Computed values

Within MACE-MPA-0 (machine-learned potential), the (010) face of MgPt2Si2 (C2/m) (10.3 Å film) is found to have a surface energy of 1.66 J m⁻².
The (010) surface of LiCaGaN2 (P21/c) (3.4 Å film) was studied in DFT (r2SCAN), where its valence band maximum below the vacuum level equals 4.14 eV.
Within DFT (PBEsol), a neutral O interstitial in Sr3Au4Cu2 (C2/m) (27-atom cell) is found to have an electronic DOS in a window of about ±0.4 eV centered on the Fermi energy of 0.343 states/eV per atom.
NiAgCuAl4 (Pm) was studied in SevenNet-0 (machine-learned potential), where its bulk modulus B_0 equals 108 GPa.
Within hybrid DFT (HSE06), the (110) face of ordered W0.5Mo0.5Al (P4mm) (6.8 Å film) (remark: doubtful: it includes the strain energy of another functional's geometry) is found to have a surface energy of 2.11 J m⁻².
Within B3LYP, Bi6Se4S2Te3 (P-1) is found to have a computed bandgap of 1.88 eV.
The (11-20) face of YAuSi (P63mc) (6.4 Å film) was studied in HISS+SOC (remark: doubtful), where its electronic DOS in a window of about ±0.2 eV centered on the Fermi energy equals 0.259 states/eV per atom.
Within DFT (r2SCAN), CaCoF4 (I41/a) is found to have a volume per atom of 12.5 Å³ per atom.